{"formula": "single N-for-O substitution in an amorphous InGaZnO4 model obtained by cooling at 270 K ps⁻¹", "case": "O site with Ga–O = 1.88 Å, In–O = 2.08, 2.36 Å and Zn–O = 2.28 Å before defect formation", "xc": "DD-PBE0", "remark": "a learned potential made the glass; not checked against measurements, and a related check on crystals missed; a single hole may be bound too weakly; one site in one model; includes a lasting rearrangement of the glass", "(+1/0) thermodynamic transition level below the conduction band edge [eV]": 1.68, "(+1/0) thermodynamic transition level above the valence band edge [eV]": 1.89}